Calculated properties

1. pre-reactive complex for gas-phase ligand exchange between Rh(CH2CHCH2)(CO)2 and In(CH3)3 to form Rh(CH3)(CO)2 and In(CH2CHCH2)(CH3)2, singlet: ωB97M-V//ωB97X-D3(BJ) (remark: not checked against measurements) enthalpy at 298 K relative to the separated reactants -50.9 kJ/mol
2. luzonite-type AlGa3As4, Sc replacing Al, an ordered alloy: DD-RSH-CAM only stable charge 0.00 e